Calculated properties

Crystal, Case, Theory, Remark, Result
"1H-MoS2 monolayer (free-standing) with two nearest-possible S vacancies on opposite faces, plus one Ar atom", translocation transition state, r2SCAN+rVV10, bonds of the sheet break open; new bonds form within the sheet, distance from the sheet's mid-plane 0.02 Å; lateral distance from the defect's centre 0.77 Å; Bader charge of Ar -0.11 e; shortest distance from the guest Ar to the sheet's Mo 2.47 Å; widening of the opening (mean in-plane move of the nearest atoms away from the guest) 0.77 Å; largest displacement of an atom of the sheet 1.62 Å
"one N atom on a free-standing h-BN sheet one atomic layer thick with a hole made by removing one six-membered ring, its 6 edge atoms each bearing a single H", at its most stable site, r2SCAN+rVV10, a lower state that displaces an atom of the sheet isn't counted, distance from the sheet's mid-plane 1.45 Å; Bader charge of N -0.67 e; magnetic moment in the PAW sphere of N 0.66 μB; shortest distance from the guest N to the sheet's B 1.49 Å; shortest distance from the guest N to the sheet's N 1.52 Å; largest displacement of an atom of the sheet 0.64 Å
Mn on free-standing pristine 1L 1H-WSe2 under +2% biaxial strain (tensile), most stable binding configuration, r2SCAN+rVV10, -, distance from the sheet's mid-plane 0.14 Å; Bader charge of Mn 0.58 e; Hirshfeld moment of Mn 2.48 μB; net spin moment 3 μB; shortest Mn-W distance 2.34 Å; shortest Mn-Se distance 2.48 Å
one Ne atom on free-standing pristine monolayer InSe, in its energy well inside the pore, r2SCAN+rVV10, -, distance from the sheet's mid-plane 0.00 Å; Bader charge of Ne -0.10 e; shortest distance from the guest Ne to the sheet's In 2.83 Å; widening of the opening (mean in-plane move of the nearest atoms away from the guest) 0.15 Å; largest displacement of an atom of the sheet 0.15 Å; net spin moment 0.00 μB
single Ti atom on freestanding pristine monolayer PtS2 in the 1T phase, saddle-point geometry for through-sheet diffusion, r2SCAN+rVV10, -, distance from the sheet's mid-plane 1.08 Å; Hirshfeld moment of Ti 0.00 μB
one V atom on substrate-free monolayer 1H-MoTe2 with one vacant Mo site, most stable binding configuration, r2SCAN+rVV10, -, distance from the sheet's mid-plane 0.00 Å; Bader charge of V 1.10 e; Hirshfeld moment of V 0.80 μB; net spin moment 1 μB; shortest V-Te distance 2.67 Å
system of one H atom and a single unsupported 1H-MoS2 sheet without defects, at its landing site, r2SCAN+rVV10, -, distance from the sheet's mid-plane 2.67 Å; Bader charge of H 0.00 e; magnetic moment in the PAW sphere of H 0.06 μB; shortest distance from the guest H to the sheet's S 1.39 Å; largest displacement of an atom of the sheet 0.21 Å; net spin moment 1 μB